DFT results

In$_{2}$MgTe$_{4}$ in I$\bar{4}$
functional: r²SCAN and r²SCAN+rVV10
static k value: 10.3

CoCaF$_{6}$ in R$\bar{3}$
functional: r²SCAN+U and HSE06
static k value: 5.6

CuMgInTe3 in Cm
functional: r²SCAN and r²SCAN+rVV10
static k value: 10.7

Cs$_{2}$O$_{2}$ in Immm
functional: r²SCAN and r²SCAN+rVV10
static k value: 6.9

GaSeF in Pnnm
functional: r²SCAN and r²SCAN+rVV10
static k value: 9.6

spinel Co$_{3}$O$_{4}$
functional: PBEsol+U
static k value: 11.1

ZnSrOTe in P6$_{3}$mc
functional: r²SCAN
static k value: 10.9

LiKO in Cmce
functional: r²SCAN
static k value: 9.3